Relaxed structures from a DFT study of the W vacancy on Si/W-terminated C11b WSi2(103)

They can include metastable forms and reference structures, such as a clean host or a free molecule. Learned potentials proposed many of the starting structures, and made any amorphous part.

A slab (Si120W59), relaxed in r2SCAN with the first 72 atoms held:
179
Lattice="9.6342 -12.3981 0 9.6342 12.3981 0 0 0 23" pbc="T T F"
Si 9.634 -10.674 6.518
W 8.028 -8.615 6.509
W 11.24 -8.615 6.509
Si 6.423 -6.556 6.5
Si 9.634 -6.556 6.5
Si 12.846 -6.556 6.5
Si 4.817 -4.475 6.518
Si 8.028 -4.475 6.518
Si 11.24 -4.475 6.518
Si 14.451 -4.475 6.518
W 3.211 -2.416 6.509
W 6.423 -2.416 6.509
W 9.634 -2.416 6.509
W 12.846 -2.416 6.509
W 16.057 -2.416 6.509
Si 1.606 -0.357 6.5
Si 4.817 -0.357 6.5
Si 8.028 -0.357 6.5
Si 11.24 -0.357 6.5
Si 14.451 -0.357 6.5
Si 17.663 -0.357 6.5
Si 3.211 1.724 6.518
Si 6.423 1.724 6.518
Si 9.634 1.724 6.518
Si 12.846 1.724 6.518
Si 16.057 1.724 6.518
W 4.817 3.783 6.509
W 8.028 3.783 6.509
W 11.24 3.783 6.509
W 14.451 3.783 6.509
Si 6.423 5.842 6.5
Si 9.634 5.842 6.5
Si 12.846 5.842 6.5
Si 8.028 7.923 6.518
Si 11.24 7.923 6.518
W 9.634 9.982 6.509
Si 9.634 -9.052 8.521
Si 8.028 -6.971 8.54
Si 11.24 -6.971 8.54
W 6.423 -4.912 8.53
W 9.634 -4.912 8.53
W 12.846 -4.912 8.53
Si 4.817 -2.853 8.521
Si 8.028 -2.853 8.521
Si 11.24 -2.853 8.521
Si 14.451 -2.853 8.521
Si 3.211 -0.772 8.54
Si 6.423 -0.772 8.54
Si 9.634 -0.772 8.54
Si 12.846 -0.772 8.54
Si 16.057 -0.772 8.54
W 1.606 1.287 8.53
W 4.817 1.287 8.53
W 8.028 1.287 8.53
W 11.24 1.287 8.53
W 14.451 1.287 8.53
W 17.663 1.287 8.53
Si 3.211 3.346 8.521
Si 6.423 3.346 8.521
Si 9.634 3.346 8.521
Si 12.846 3.346 8.521
Si 16.057 3.346 8.521
Si 4.817 5.427 8.54
Si 8.028 5.427 8.54
Si 11.24 5.427 8.54
Si 14.451 5.427 8.54
W 6.423 7.486 8.53
W 9.634 7.486 8.53
W 12.846 7.486 8.53
Si 8.028 9.545 8.521
Si 11.24 9.545 8.521
Si 9.634 11.627 8.54
W 6.423 -7.392 10.534
W 12.846 -7.392 10.534
W 4.82 -1.197 10.537
W 8.03 -1.197 10.54
W 11.239 -1.197 10.54
W 14.448 -1.197 10.537
W 6.424 5.003 10.539
W 9.634 5.007 10.538
W 12.844 5.003 10.539
Si 9.634 -11.535 10.584
Si 8.03 -9.469 10.582
Si 11.239 -9.469 10.582
W 9.634 -7.407 10.553
Si 4.817 -5.334 10.558
Si 8.03 -5.336 10.562
Si 11.238 -5.336 10.562
Si 14.451 -5.334 10.558
Si 3.22 -3.256 10.568
Si 6.427 -3.262 10.573
Si 9.634 -3.26 10.576
Si 12.841 -3.262 10.573
Si 16.048 -3.256 10.568
W 1.597 -1.193 10.567
W 17.672 -1.193 10.566
Si 3.188 0.858 10.581
Si 6.424 0.872 10.556
Si 9.634 0.868 10.558
Si 12.844 0.872 10.556
Si 16.081 0.858 10.581
Si 4.821 2.943 10.566
Si 8.029 2.942 10.573
Si 11.239 2.942 10.573
Si 14.448 2.943 10.566
Si 8.026 7.069 10.554
Si 11.242 7.069 10.555
Si 9.634 9.151 10.579
W 9.634 -9.885 12.644
Si 8.008 -7.814 12.587
Si 11.26 -7.814 12.587
Si 6.422 -5.758 12.587
Si 9.634 -5.766 12.6
Si 12.847 -5.758 12.587
W 4.825 -3.675 12.595
W 8.027 -3.67 12.61
W 11.241 -3.67 12.611
W 14.444 -3.675 12.595
Si 3.212 -1.609 12.579
Si 6.424 -1.608 12.572
Si 9.634 -1.612 12.586
Si 12.844 -1.608 12.572
Si 16.056 -1.608 12.579
Si 4.813 0.447 12.571
Si 8.031 0.446 12.587
Si 11.237 0.446 12.587
Si 14.455 0.447 12.571
W 3.232 2.534 12.578
W 6.436 2.535 12.602
W 9.634 2.536 12.6
W 12.832 2.535 12.602
W 16.036 2.534 12.578
Si 4.813 4.582 12.586
Si 8.036 4.599 12.579
Si 11.233 4.599 12.58
Si 14.455 4.583 12.586
Si 6.426 6.645 12.589
Si 12.842 6.645 12.589
Si 9.634 6.66 12.579
W 8.028 8.738 12.585
W 11.24 8.738 12.585
Si 9.634 10.766 12.645
Si 1.532 0.417 12.714
Si 17.736 0.417 12.714
Si 9.634 -8.13 14.525
W 4.821 -6.188 14.48
W 8.014 -6.196 14.489
W 11.254 -6.196 14.489
W 14.448 -6.188 14.48
W 3.256 0.014 14.5
W 6.408 0.017 14.473
W 9.634 0.013 14.483
W 12.86 0.017 14.473
W 16.012 0.014 14.499
W 8.058 6.233 14.481
W 11.21 6.234 14.481
Si 6.428 -8.177 14.583
Si 12.84 -8.178 14.583
Si 4.872 -1.968 14.557
Si 14.396 -1.967 14.556
Si 8.024 -1.942 14.555
Si 11.245 -1.941 14.555
Si 1.726 2.029 14.632
Si 8.031 2.04 14.646
Si 11.238 2.04 14.646
Si 17.543 2.029 14.632
Si 4.816 2.053 14.648
Si 14.452 2.054 14.648
Si 9.634 4.241 14.572
Si 6.445 4.27 14.551
Si 12.823 4.269 14.552
Si 6.414 -4.16 14.662
Si 9.634 -4.182 14.657
Si 12.855 -4.159 14.662
Si 1.818 -2.072 14.656
Si 17.449 -2.075 14.658
Si 6.431 8.218 14.655
Si 12.838 8.218 14.655
Si 9.633 8.367 14.662

A slab (Si120W59), relaxed in r2SCAN with the first 72 atoms held:
179
Lattice="9.6342 -12.3981 0 9.6342 12.3981 0 0 0 23" pbc="T T F"
Si 9.634 -10.674 6.518
W 8.028 -8.615 6.509
W 11.24 -8.615 6.509
Si 6.423 -6.556 6.5
Si 9.634 -6.556 6.5
Si 12.846 -6.556 6.5
Si 4.817 -4.475 6.518
Si 8.028 -4.475 6.518
Si 11.24 -4.475 6.518
Si 14.451 -4.475 6.518
W 3.211 -2.416 6.509
W 6.423 -2.416 6.509
W 9.634 -2.416 6.509
W 12.846 -2.416 6.509
W 16.057 -2.416 6.509
Si 1.606 -0.357 6.5
Si 4.817 -0.357 6.5
Si 8.028 -0.357 6.5
Si 11.24 -0.357 6.5
Si 14.451 -0.357 6.5
Si 17.663 -0.357 6.5
Si 3.211 1.724 6.518
Si 6.423 1.724 6.518
Si 9.634 1.724 6.518
Si 12.846 1.724 6.518
Si 16.057 1.724 6.518
W 4.817 3.783 6.509
W 8.028 3.783 6.509
W 11.24 3.783 6.509
W 14.451 3.783 6.509
Si 6.423 5.842 6.5
Si 9.634 5.842 6.5
Si 12.846 5.842 6.5
Si 8.028 7.923 6.518
Si 11.24 7.923 6.518
W 9.634 9.982 6.509
Si 9.634 -9.052 8.521
Si 8.028 -6.971 8.54
Si 11.24 -6.971 8.54
W 6.423 -4.912 8.53
W 9.634 -4.912 8.53
W 12.846 -4.912 8.53
Si 4.817 -2.853 8.521
Si 8.028 -2.853 8.521
Si 11.24 -2.853 8.521
Si 14.451 -2.853 8.521
Si 3.211 -0.772 8.54
Si 6.423 -0.772 8.54
Si 9.634 -0.772 8.54
Si 12.846 -0.772 8.54
Si 16.057 -0.772 8.54
W 1.606 1.287 8.53
W 4.817 1.287 8.53
W 8.028 1.287 8.53
W 11.24 1.287 8.53
W 14.451 1.287 8.53
W 17.663 1.287 8.53
Si 3.211 3.346 8.521
Si 6.423 3.346 8.521
Si 9.634 3.346 8.521
Si 12.846 3.346 8.521
Si 16.057 3.346 8.521
Si 4.817 5.427 8.54
Si 8.028 5.427 8.54
Si 11.24 5.427 8.54
Si 14.451 5.427 8.54
W 6.423 7.486 8.53
W 9.634 7.486 8.53
W 12.846 7.486 8.53
Si 8.028 9.545 8.521
Si 11.24 9.545 8.521
Si 9.634 11.627 8.54
W 6.418 -7.395 10.531
W 9.63 -7.4 10.541
W 12.843 -7.397 10.545
W 4.828 -1.194 10.536
W 8.037 -1.198 10.538
W 11.245 -1.2 10.541
W 14.454 -1.196 10.536
W 6.421 5.005 10.54
W 9.629 5.008 10.539
W 12.841 5.002 10.538
Si 9.653 -11.528 10.582
Si 8.034 -9.473 10.583
Si 11.25 -9.476 10.596
Si 4.81 -5.335 10.555
Si 8.025 -5.337 10.555
Si 11.235 -5.346 10.564
Si 14.443 -5.339 10.562
Si 3.222 -3.252 10.564
Si 6.424 -3.26 10.565
Si 9.634 -3.262 10.574
Si 12.838 -3.264 10.572
Si 16.047 -3.257 10.57
W 1.601 -1.189 10.576
W 17.68 -1.196 10.569
Si 3.186 0.858 10.602
Si 6.427 0.875 10.56
Si 9.639 0.869 10.559
Si 12.847 0.87 10.556
Si 16.079 0.862 10.575
Si 4.807 2.938 10.594
Si 8.03 2.944 10.574
Si 11.237 2.942 10.574
Si 14.449 2.942 10.563
Si 8.022 7.071 10.555
Si 11.24 7.069 10.553
Si 9.635 9.151 10.58
W 9.586 -9.857 12.56
Si 11.246 -7.862 12.63
Si 7.996 -7.807 12.572
Si 6.405 -5.761 12.577
Si 9.617 -5.768 12.582
Si 12.827 -5.771 12.598
W 4.826 -3.686 12.58
W 8.021 -3.674 12.598
W 11.231 -3.67 12.615
W 14.438 -3.675 12.587
Si 3.226 -1.609 12.573
Si 6.439 -1.618 12.565
Si 9.64 -1.608 12.577
Si 12.867 -1.616 12.581
Si 16.052 -1.613 12.587
Si 4.842 0.448 12.588
Si 11.256 0.444 12.591
Si 14.465 0.448 12.569
Si 8.046 0.45 12.581
W 3.231 2.516 12.608
W 6.45 2.537 12.605
W 9.634 2.538 12.604
W 12.834 2.53 12.592
W 16.023 2.536 12.587
Si 4.803 4.571 12.614
Si 8.013 4.605 12.585
Si 11.227 4.593 12.584
Si 14.442 4.578 12.588
Si 12.835 6.639 12.586
Si 6.412 6.65 12.583
Si 9.632 6.661 12.579
W 8.027 8.744 12.599
W 11.243 8.737 12.581
Si 9.679 10.78 12.624
Si 17.725 0.446 12.673
Si 1.568 0.503 12.766
Si 9.572 -8.135 14.509
W 7.986 -6.196 14.482
W 11.183 -6.168 14.482
W 14.458 -6.169 14.482
Si 11.281 -1.925 14.537
Si 17.696 -1.875 14.518
W 3.336 -0.039 14.523
W 6.47 -0.009 14.483
W 9.654 0.019 14.481
W 12.898 0.006 14.479
W 16.045 0.035 14.493
W 11.198 6.223 14.479
W 14.436 6.201 14.483
W 8.028 6.27 14.477
Si 6.411 -8.184 14.585
Si 16.021 -4.12 14.645
Si 4.939 -2.007 14.56
Si 8.12 -1.984 14.576
Si 14.486 -1.988 14.593
Si 11.282 2.027 14.644
Si 17.617 2.027 14.601
Si 14.458 2.065 14.645
Si 12.792 4.249 14.567
Si 6.429 4.27 14.599
Si 9.575 4.264 14.561
Si 9.654 8.366 14.65
Si 12.808 -8.067 14.655
Si 6.379 -4.169 14.651
Si 9.567 -4.156 14.652
Si 12.839 -4.169 14.65
Si 1.855 -2.083 14.658
Si 8.027 2.054 14.664
Si 12.832 8.199 14.652
Si 5.031 1.987 14.758
Si 2.703 2.186 15.3

A slab (Si120W59), relaxed in r2SCAN with the first 72 atoms held:
179
Lattice="9.6342 -12.3981 0 9.6342 12.3981 0 0 0 23" pbc="T T F"
Si 9.634 -10.674 6.518
W 8.028 -8.615 6.509
W 11.24 -8.615 6.509
Si 6.423 -6.556 6.5
Si 9.634 -6.556 6.5
Si 12.846 -6.556 6.5
Si 4.817 -4.475 6.518
Si 8.028 -4.475 6.518
Si 11.24 -4.475 6.518
Si 14.451 -4.475 6.518
W 3.211 -2.416 6.509
W 6.423 -2.416 6.509
W 9.634 -2.416 6.509
W 12.846 -2.416 6.509
W 16.057 -2.416 6.509
Si 1.606 -0.357 6.5
Si 4.817 -0.357 6.5
Si 8.028 -0.357 6.5
Si 11.24 -0.357 6.5
Si 14.451 -0.357 6.5
Si 17.663 -0.357 6.5
Si 3.211 1.724 6.518
Si 6.423 1.724 6.518
Si 9.634 1.724 6.518
Si 12.846 1.724 6.518
Si 16.057 1.724 6.518
W 4.817 3.783 6.509
W 8.028 3.783 6.509
W 11.24 3.783 6.509
W 14.451 3.783 6.509
Si 6.423 5.842 6.5
Si 9.634 5.842 6.5
Si 12.846 5.842 6.5
Si 8.028 7.923 6.518
Si 11.24 7.923 6.518
W 9.634 9.982 6.509
Si 9.634 -9.052 8.521
Si 8.028 -6.971 8.54
Si 11.24 -6.971 8.54
W 6.423 -4.912 8.53
W 9.634 -4.912 8.53
W 12.846 -4.912 8.53
Si 4.817 -2.853 8.521
Si 8.028 -2.853 8.521
Si 11.24 -2.853 8.521
Si 14.451 -2.853 8.521
Si 3.211 -0.772 8.54
Si 6.423 -0.772 8.54
Si 9.634 -0.772 8.54
Si 12.846 -0.772 8.54
Si 16.057 -0.772 8.54
W 1.606 1.287 8.53
W 4.817 1.287 8.53
W 8.028 1.287 8.53
W 11.24 1.287 8.53
W 14.451 1.287 8.53
W 17.663 1.287 8.53
Si 3.211 3.346 8.521
Si 6.423 3.346 8.521
Si 9.634 3.346 8.521
Si 12.846 3.346 8.521
Si 16.057 3.346 8.521
Si 4.817 5.427 8.54
Si 8.028 5.427 8.54
Si 11.24 5.427 8.54
Si 14.451 5.427 8.54
W 6.423 7.486 8.53
W 9.634 7.486 8.53
W 12.846 7.486 8.53
Si 8.028 9.545 8.521
Si 11.24 9.545 8.521
Si 9.634 11.627 8.54
W 6.428 -7.416 10.549
W 12.845 -7.393 10.536
W 4.821 -1.19 10.535
W 8.031 -1.193 10.542
W 11.238 -1.194 10.535
W 17.682 -1.201 10.5
W 6.422 5.01 10.546
W 9.636 5.018 10.548
W 12.847 5.008 10.532
Si 9.652 -11.545 10.582
Si 8.034 -9.476 10.581
Si 11.242 -9.473 10.579
W 9.633 -7.416 10.555
Si 4.824 -5.336 10.558
Si 8.028 -5.342 10.566
Si 11.23 -5.339 10.56
Si 14.442 -5.329 10.559
Si 3.221 -3.257 10.585
Si 6.429 -3.263 10.575
Si 9.624 -3.261 10.574
Si 12.822 -3.257 10.564
Si 16.047 -3.284 10.554
W 1.588 -1.196 10.599
W 14.451 -1.192 10.563
Si 3.196 0.86 10.579
Si 6.43 0.877 10.558
Si 9.63 0.874 10.555
Si 12.848 0.866 10.563
Si 16.064 0.857 10.576
Si 4.825 2.949 10.571
Si 14.455 2.929 10.569
Si 8.03 2.955 10.579
Si 11.233 2.952 10.562
Si 8.035 7.073 10.566
Si 11.243 7.077 10.572
Si 9.643 9.141 10.612
Si 16.071 -1.659 12.436
Si 17.694 0.419 12.505
W 9.648 -9.894 12.636
Si 8.02 -7.846 12.607
Si 11.267 -7.821 12.585
Si 6.433 -5.766 12.589
Si 9.625 -5.776 12.604
Si 12.836 -5.748 12.576
W 4.853 -3.68 12.572
W 8.029 -3.671 12.626
W 11.22 -3.68 12.58
W 14.411 -3.657 12.585
Si 3.211 -1.615 12.6
Si 6.425 -1.599 12.567
Si 9.654 -1.62 12.591
Si 12.827 -1.627 12.61
Si 11.237 0.447 12.564
Si 4.829 0.461 12.566
Si 8.045 0.458 12.594
Si 14.419 0.477 12.633
W 3.237 2.539 12.572
W 9.632 2.544 12.595
W 12.827 2.531 12.56
W 16.036 2.494 12.616
W 6.445 2.557 12.623
Si 4.809 4.59 12.596
Si 8.046 4.646 12.584
Si 11.241 4.581 12.578
Si 14.44 4.575 12.577
Si 12.854 6.644 12.584
Si 6.406 6.656 12.601
Si 9.647 6.711 12.628
W 11.277 8.743 12.623
W 7.967 8.753 12.553
Si 1.591 0.424 12.687
Si 9.541 10.718 12.774
Si 9.647 -8.132 14.537
W 4.82 -6.204 14.482
W 8.012 -6.234 14.507
W 11.258 -6.208 14.489
W 14.397 -6.172 14.494
Si 8.031 -1.915 14.535
Si 14.649 -1.74 14.5
W 17.075 -0.962 14.496
W 3.295 0.027 14.496
W 6.417 0.037 14.471
W 9.673 0.009 14.477
W 12.796 0.027 14.494
Si 6.467 4.341 14.548
W 11.281 6.157 14.51
W 8.062 6.323 14.497
Si 6.421 -8.176 14.551
Si 12.83 -8.206 14.613
Si 9.659 -4.201 14.648
Si 15.859 -4.175 14.644
Si 4.915 -1.969 14.573
Si 11.257 -2.018 14.632
Si 17.672 1.555 14.551
Si 1.719 2.001 14.611
Si 11.254 2.062 14.629
Si 14.332 2.054 14.634
Si 12.888 4.182 14.598
Si 9.579 4.275 14.558
Si 6.376 -4.181 14.665
Si 12.782 -4.127 14.658
Si 4.81 2.075 14.666
Si 8.065 2.059 14.656
Si 12.917 8.155 14.715
Si 2.096 -2.157 14.86
Si 10.358 8.291 15.148
Si 8.25 9.202 15.146

A slab (Si120W59), relaxed in r2SCAN with the first 72 atoms held:
179
Lattice="9.6342 -12.3981 0 9.6342 12.3981 0 0 0 23" pbc="T T F"
Si 9.634 -10.674 6.518
W 8.028 -8.615 6.509
W 11.24 -8.615 6.509
Si 6.423 -6.556 6.5
Si 9.634 -6.556 6.5
Si 12.846 -6.556 6.5
Si 4.817 -4.475 6.518
Si 8.028 -4.475 6.518
Si 11.24 -4.475 6.518
Si 14.451 -4.475 6.518
W 3.211 -2.416 6.509
W 6.423 -2.416 6.509
W 9.634 -2.416 6.509
W 12.846 -2.416 6.509
W 16.057 -2.416 6.509
Si 1.606 -0.357 6.5
Si 4.817 -0.357 6.5
Si 8.028 -0.357 6.5
Si 11.24 -0.357 6.5
Si 14.451 -0.357 6.5
Si 17.663 -0.357 6.5
Si 3.211 1.724 6.518
Si 6.423 1.724 6.518
Si 9.634 1.724 6.518
Si 12.846 1.724 6.518
Si 16.057 1.724 6.518
W 4.817 3.783 6.509
W 8.028 3.783 6.509
W 11.24 3.783 6.509
W 14.451 3.783 6.509
Si 6.423 5.842 6.5
Si 9.634 5.842 6.5
Si 12.846 5.842 6.5
Si 8.028 7.923 6.518
Si 11.24 7.923 6.518
W 9.634 9.982 6.509
Si 9.634 -9.052 8.521
Si 8.028 -6.971 8.54
Si 11.24 -6.971 8.54
W 6.423 -4.912 8.53
W 9.634 -4.912 8.53
W 12.846 -4.912 8.53
Si 4.817 -2.853 8.521
Si 8.028 -2.853 8.521
Si 11.24 -2.853 8.521
Si 14.451 -2.853 8.521
Si 3.211 -0.772 8.54
Si 6.423 -0.772 8.54
Si 9.634 -0.772 8.54
Si 12.846 -0.772 8.54
Si 16.057 -0.772 8.54
W 1.606 1.287 8.53
W 4.817 1.287 8.53
W 8.028 1.287 8.53
W 11.24 1.287 8.53
W 14.451 1.287 8.53
W 17.663 1.287 8.53
Si 3.211 3.346 8.521
Si 6.423 3.346 8.521
Si 9.634 3.346 8.521
Si 12.846 3.346 8.521
Si 16.057 3.346 8.521
Si 4.817 5.427 8.54
Si 8.028 5.427 8.54
Si 11.24 5.427 8.54
Si 14.451 5.427 8.54
W 6.423 7.486 8.53
W 9.634 7.486 8.53
W 12.846 7.486 8.53
Si 8.028 9.545 8.521
Si 11.24 9.545 8.521
Si 9.634 11.627 8.54
W 6.424 -7.398 10.54
W 12.844 -7.392 10.537
Si 4.825 -5.327 10.548
W 4.812 -1.197 10.542
W 8.03 -1.195 10.543
W 11.239 -1.192 10.544
W 14.449 -1.195 10.543
Si 16.041 0.867 10.541
W 6.424 5.001 10.537
W 9.637 5.005 10.537
W 12.844 5.008 10.537
Si 8.018 7.07 10.548
Si 9.642 -11.54 10.568
Si 8.031 -9.459 10.571
Si 11.235 -9.46 10.58
W 9.633 -7.415 10.563
Si 8.031 -5.336 10.564
Si 11.238 -5.334 10.566
Si 14.448 -5.333 10.561
Si 3.212 -3.252 10.586
Si 6.434 -3.254 10.563
Si 9.636 -3.259 10.583
Si 12.842 -3.26 10.582
Si 16.041 -3.254 10.561
W 1.597 -1.191 10.569
W 17.672 -1.192 10.553
Si 3.217 0.862 10.555
Si 6.426 0.866 10.559
Si 9.634 0.871 10.564
Si 12.846 0.871 10.567
Si 4.819 2.944 10.565
Si 8.028 2.941 10.577
Si 11.242 2.943 10.584
Si 14.444 2.949 10.572
Si 11.243 7.08 10.557
Si 9.632 9.128 10.578
Si 17.59 0.461 12.515
W 8.006 8.72 12.544
Si 8.001 -7.815 12.606
Si 11.254 -7.819 12.597
Si 6.416 -5.761 12.582
Si 9.632 -5.764 12.609
Si 12.849 -5.756 12.591
W 4.843 -3.685 12.552
W 8.033 -3.669 12.609
W 11.242 -3.666 12.623
W 14.442 -3.667 12.606
Si 6.396 -1.629 12.598
Si 9.637 -1.599 12.586
Si 12.844 -1.599 12.581
Si 16.092 -1.64 12.599
Si 1.694 0.447 12.597
Si 4.816 0.428 12.569
Si 8.019 0.438 12.601
Si 14.47 0.433 12.606
Si 11.245 0.464 12.595
W 3.218 2.537 12.566
W 6.422 2.524 12.596
W 9.634 2.546 12.619
W 16.062 2.518 12.573
W 12.841 2.55 12.611
Si 4.823 4.581 12.585
Si 8.034 4.58 12.586
Si 11.241 4.632 12.562
Si 14.455 4.579 12.598
Si 6.429 6.635 12.581
Si 9.594 6.663 12.559
Si 12.883 6.66 12.563
W 11.234 8.679 12.598
Si 9.664 10.723 12.602
W 9.626 -9.933 12.693
Si 3.154 -1.671 12.691
Si 19.133 0.115 14.369
W 11.23 6.359 14.427
W 8.002 -6.183 14.488
W 11.256 -6.197 14.495
Si 8.047 -1.926 14.544
W 6.39 -0.013 14.484
W 9.646 0.039 14.484
W 12.851 0.045 14.484
W 16.143 -0.008 14.484
W 3.3 0.065 14.491
W 4.823 6.196 14.478
W 8.067 6.202 14.48
W 14.429 6.212 14.487
Si 6.377 -8.171 14.648
Si 12.863 -8.171 14.594
Si 9.632 -8.119 14.555
Si 6.363 -4.157 14.644
Si 11.233 -1.93 14.567
Si 14.394 -1.909 14.553
Si 4.805 2.033 14.65
Si 6.458 4.237 14.57
Si 9.725 4.294 14.559
Si 12.754 4.313 14.553
Si 9.627 -4.166 14.662
Si 12.881 -4.165 14.677
Si 3.354 -4.082 14.654
Si 4.763 -2.045 14.665
Si 7.967 2.007 14.662
Si 14.534 1.99 14.696
Si 1.752 2.066 14.661
Si 11.247 2.106 14.676
Si 17.439 2.178 14.714
Si 6.434 8.139 14.675
Si 9.46 8.355 14.67
Si 17.368 -2.303 14.854

A slab (Si120W59), relaxed in r2SCAN with the first 72 atoms held:
179
Lattice="9.6342 -12.3981 0 9.6342 12.3981 0 0 0 23" pbc="T T F"
Si 9.634 -10.674 6.518
W 8.028 -8.615 6.509
W 11.24 -8.615 6.509
Si 6.423 -6.556 6.5
Si 9.634 -6.556 6.5
Si 12.846 -6.556 6.5
Si 4.817 -4.475 6.518
Si 8.028 -4.475 6.518
Si 11.24 -4.475 6.518
Si 14.451 -4.475 6.518
W 3.211 -2.416 6.509
W 6.423 -2.416 6.509
W 9.634 -2.416 6.509
W 12.846 -2.416 6.509
W 16.057 -2.416 6.509
Si 1.606 -0.357 6.5
Si 4.817 -0.357 6.5
Si 8.028 -0.357 6.5
Si 11.24 -0.357 6.5
Si 14.451 -0.357 6.5
Si 17.663 -0.357 6.5
Si 3.211 1.724 6.518
Si 6.423 1.724 6.518
Si 9.634 1.724 6.518
Si 12.846 1.724 6.518
Si 16.057 1.724 6.518
W 4.817 3.783 6.509
W 8.028 3.783 6.509
W 11.24 3.783 6.509
W 14.451 3.783 6.509
Si 6.423 5.842 6.5
Si 9.634 5.842 6.5
Si 12.846 5.842 6.5
Si 8.028 7.923 6.518
Si 11.24 7.923 6.518
W 9.634 9.982 6.509
Si 9.634 -9.052 8.521
Si 8.028 -6.971 8.54
Si 11.24 -6.971 8.54
W 6.423 -4.912 8.53
W 9.634 -4.912 8.53
W 12.846 -4.912 8.53
Si 4.817 -2.853 8.521
Si 8.028 -2.853 8.521
Si 11.24 -2.853 8.521
Si 14.451 -2.853 8.521
Si 3.211 -0.772 8.54
Si 6.423 -0.772 8.54
Si 9.634 -0.772 8.54
Si 12.846 -0.772 8.54
Si 16.057 -0.772 8.54
W 1.606 1.287 8.53
W 4.817 1.287 8.53
W 8.028 1.287 8.53
W 11.24 1.287 8.53
W 14.451 1.287 8.53
W 17.663 1.287 8.53
Si 3.211 3.346 8.521
Si 6.423 3.346 8.521
Si 9.634 3.346 8.521
Si 12.846 3.346 8.521
Si 16.057 3.346 8.521
Si 4.817 5.427 8.54
Si 8.028 5.427 8.54
Si 11.24 5.427 8.54
Si 14.451 5.427 8.54
W 6.423 7.486 8.53
W 9.634 7.486 8.53
W 12.846 7.486 8.53
Si 8.028 9.545 8.521
Si 11.24 9.545 8.521
Si 9.634 11.627 8.54
W 6.423 -7.398 10.543
Si 4.831 -5.333 10.547
W 1.606 -1.209 10.53
W 8.03 -1.191 10.544
W 11.24 -1.195 10.549
W 14.45 -1.191 10.544
Si 6.452 0.883 10.53
Si 16.028 0.883 10.53
W 6.423 5 10.543
W 9.637 5.013 10.534
W 12.842 5.013 10.534
Si 8.015 7.066 10.547
Si 11.24 7.068 10.539
Si 9.661 -11.54 10.576
Si 8.049 -9.47 10.588
Si 11.24 -9.472 10.601
W 9.636 -7.408 10.559
W 12.844 -7.408 10.559
Si 8.036 -5.34 10.568
Si 11.24 -5.346 10.577
Si 14.444 -5.34 10.568
Si 3.214 -3.271 10.551
Si 6.448 -3.259 10.564
Si 9.64 -3.263 10.589
Si 12.84 -3.263 10.589
Si 16.031 -3.259 10.564
W 4.804 -1.191 10.558
W 17.675 -1.191 10.558
Si 3.184 0.858 10.576
Si 9.637 0.871 10.571
Si 12.842 0.871 10.571
Si 4.796 2.928 10.588
Si 11.24 2.939 10.587
Si 8.037 2.954 10.576
Si 14.443 2.954 10.576
Si 9.631 9.127 10.551
W 4.835 -3.68 12.542
Si 3.275 -1.688 12.525
Si 4.912 0.488 12.473
Si 17.568 0.488 12.473
Si 9.615 6.676 12.549
Si 12.864 6.676 12.549
W 8.011 8.719 12.542
Si 9.571 10.71 12.525
W 9.579 -9.918 12.609
Si 11.24 -7.904 12.641
Si 7.993 -7.805 12.602
Si 6.412 -5.759 12.591
Si 9.647 -5.776 12.614
Si 12.833 -5.776 12.614
W 8.034 -3.66 12.621
W 11.24 -3.67 12.633
W 14.446 -3.66 12.621
Si 6.413 -1.624 12.58
Si 9.642 -1.598 12.592
Si 12.838 -1.599 12.592
Si 16.067 -1.624 12.58
Si 8.022 0.444 12.618
Si 14.458 0.444 12.618
Si 11.24 0.462 12.602
W 3.266 2.481 12.609
W 6.434 2.523 12.601
W 16.046 2.523 12.601
W 9.639 2.556 12.617
W 12.841 2.556 12.617
Si 4.852 4.593 12.603
Si 8.041 4.597 12.596
Si 11.24 4.628 12.561
Si 14.438 4.597 12.596
Si 6.433 6.64 12.591
Si 1.606 0.517 12.702
W 11.24 8.749 12.656
W 1.606 -1.467 14.368
Si 3.562 0.169 14.44
Si 18.918 0.169 14.44
W 11.24 6.338 14.425
W 11.24 -6.258 14.521
W 8.005 -6.177 14.486
Si 8.058 -1.881 14.545
Si 14.422 -1.881 14.545
W 6.289 0.011 14.476
W 9.635 0.045 14.494
W 12.845 0.045 14.494
W 16.191 0.011 14.476
W 4.84 6.221 14.486
W 8.113 6.255 14.478
W 14.367 6.255 14.478
Si 6.322 -8.138 14.633
Si 9.593 -8.14 14.563
Si 12.886 -8.14 14.563
Si 11.24 -1.939 14.587
Si 6.523 4.26 14.633
Si 9.729 4.299 14.56
Si 12.751 4.299 14.56
Si 7.89 -10.145 14.716
Si 6.396 -4.228 14.679
Si 9.627 -4.189 14.681
Si 12.852 -4.189 14.681
Si 3.274 -3.941 14.66
Si 7.953 2.013 14.706
Si 14.526 2.013 14.706
Si 11.24 2.103 14.678
Si 4.955 2.253 14.716
Si 6.45 8.17 14.679
Si 9.572 8.458 14.66
Si 5.093 -2.238 14.773
Si 17.387 -2.238 14.773
